First-principles data

At the DFT (r2SCAN) level, LuY4 (I4/m) shows an out-of-plane (c-axis) ρλ product of 10.43 10⁻¹⁶ Ω m².

At the DFT (r2SCAN) level, Rh2ZnGe (rhodium zinc germanide) (Fm-3m, cubic) shows a density ρ of 10.60 g/cm3, a mean nearest-neighbour distance of 2.596 angstrom, a unit-cell edge length a of 5.996 angstrom and a mean distance d_avg of the 8 nearest atoms from the Rh site of 2.596 angstrom.

In the lab, unstrained Ba2OTe (P4/nmm) shows an optical gap of 3.0 eV (approximate value). According to r²SCAN-L, Ba2OTe (P4/nmm, tetragonal) (on the lattice of Sr2OTe) has a calculated E_g (direct) of 1.693 eV.

At the DFT (r2SCAN) level, PtTiCu2 (Cmmm) shows a ΔE_f of -0.22 eV atom⁻¹.

According to DFT (r2SCAN), ε-nickel nitride (+2.4% biaxial strain in the (10-10) plane, other dimensions held) has a lowest zone-center optical phonon frequency (negative if imaginary) of 132.2 1/cm.

At the DFT-LDA level, PdGa2F6 (Fm-3m) shows a lowest zone-center optical phonon frequency (negative if imaginary) of -55.18 1/cm.

According to rev-vdW-DF2, Pb2SnSe2Te (P-3m1, trigonal) (+4.5% biaxial strain in the (10-10) plane, other dimensions held) has a lowest zone-center optical phonon frequency (negative if imaginary) of -63.78 1/cm.

At the PET-OMat-S (machine-learned potential) level, BeCdGe2As4 (I-4) (remark: without LO-TO splitting) shows a highest optical phonon frequency at Γ of 465 1/cm.